{"compound": "Ag2ZnSnS4", "space_group": "I-42m", "system": "temperature: 300", "method": "Boltzmann equation in the hybrid HSE06", "average lattice thermal conductivity at room temperature from the Boltzmann transport equation (HSE06) [W/(m K)]": 2.10, "lattice contribution to the thermal conductivity at room temperature, minimized over direction (Boltzmann equation, HSE06 hybrid functional) [W/(m K)]": 1.69, "lattice thermal conductivity anisotropy ratio κ_max/κ_min at room temperature (BTE, HSE06)": 1.36, "avg. phonon linewidth/frequency (300 K, BTE, HSE06) [%]": 3.27, "κC/(κP + κC) at room temperature (phonon BTE, HSE06) [%]": 5.82}
{"compound": "monoclinic SrAl4O7", "space_group": "No. 15", "system": "temperature: 300", "method": "Boltzmann equation in the hybrid HSE06", "average lattice thermal conductivity at room temperature from the Boltzmann transport equation (HSE06) [W/(m K)]": 8.17, "lattice contribution to the thermal conductivity at room temperature, minimized over direction (Boltzmann equation, HSE06 hybrid functional) [W/(m K)]": 6.87, "lattice thermal conductivity anisotropy ratio κ_max/κ_min at room temperature (BTE, HSE06)": 1.54, "avg. phonon linewidth/frequency (300 K, BTE, HSE06) [%]": 1.15}